[LAK on r2SCAN geometries] reduced-density amorphous InGaZnO4 (ρ = 5.24 g cm⁻³), O atom (bonded to 2 In and 1 Zn; 3.15 Å from the defect) at an O vacancy (charge 0; the missing O was bonded to 1 In and 2 Zn; nearest metals Zn at 1.6 Å, In at 1.8 Å, Zn at 2.1 Å, Zn at 3.8 Å and In at 4.0 Å) (remark: such values missed their lab check; a learned potential made the glass): ¹⁷O C_Q = 6.20 MHz
[CCSD(T)//ωB97X-D3(BJ)] the gas-phase dissociative ionization e⁻ + Sn(OH)3 → Sn(OH)2⁺ + OH + 2 e⁻ (remark: not checked against measurements): thermodynamic energy threshold E_thr at 0 K = 11.34 eV